Simulation summary

With r2SCAN+rVV10, we obtain for Ti(OMe)4 adsorbed on bare Co(0001) (adsorbed as the whole molecule, 0.68 per square nanometre) a deformation energy of the surface of 0.55 eV, a deformation energy of the adsorbate of 2.39 eV, an interaction energy of the deformed adsorbate and surface of -5.03 eV and a nonlocal dispersion term of the adsorption energy of -0.91 eV.
With r2SCAN+rVV10, we obtain for atomic O adsorbed on hydroxylated monoclinic HfO2(001), with 7.6 bridging OH per nm² (coverage of 0.95 nm⁻²) a deformation energy of the surface of 0.81 eV, an interaction energy of the deformed adsorbate and surface of -3.14 eV, a nonlocal dispersion term of the adsorption energy of -0.11 eV, a zero-point energy change on adsorption of 0.08 eV and a highest harmonic wavenumber of the adsorbate of 883 cm-1.